DFT results

| formula | symmetry | system | theory | remark | result | expt. |
|---|---|---|---|---|---|---|
| fluorite-type CoSi2 | Fm-3m | (331) face, no spin | r2SCAN+rVV10 | - | workfunction 5.02 eV | CoSi2 (Fm-3m): work function 4.62 eV (polycrystal) |
| Pd7In5 | C2/m | (001) surface | r2SCAN meta-GGA | - | specific surface energy 0.79 J/m^2 | - |
| hexagonal GdCuPb | P63/mmc | - | r2SCAN meta-GGA | - | average volume per atom 23.0 A^3/atom | - |
| rhombohedral Ac3Rh2 | R-3 | - | r2SCAN meta-GGA | - | ΔEf -0.62 eV/atom | - |
| BiNb8Mo7O32 | Fmmm | - | r2SCAN+U | - | magnetization M 0.06 μB per atom | - |
| monoclinic Fe8Co2Si | C2/m | (20-1) face | r2SCAN meta-GGA | - | specific surface energy 2.42 J/m^2 | - |
| orthorhombic W2AlB2 | Cmmm | - | r2SCAN meta-GGA | with spin-orbit coupling | E_hull (compound itself excluded from the hull) 51 meV/atom | - |
| zincochromite (ZnCr2O4) | - | (100) face | r2SCAN meta-GGA | - | r²SCAN ΔE_ads(H) -0.12 eV | - |
| monoclinic TaMoS4 | Pm | (010) face | r2SCAN+D4 | - | specific surface energy 1.27 J/m^2 | - |
| triclinic AgSn8W7O32 | P1 | - | r2SCAN meta-GGA | the magnetic order is undecided | magnetization M 0.02 μB per atom | - |
| monoclinic Ti2V2C3 | C2/m | chlorine interstitial defect (Cl_i) | r2SCAN meta-GGA | - | single-atom chlorine binding energy in the host -1.28 eV; volume occupied by a single inserted Cl atom 13.8 Å3; Cl-induced change in net cell magnetic moment (one atom added) 0.00 μB | - |
| LiScSi2O6 clinopyroxene | C2/c | - | r2SCAN+rVV10 | - | mass per unit volume 3.10 g/cm3; E_hull (compound itself excluded from the hull) -8 meV/atom; cohesive energy 6.45 eV/atom | - |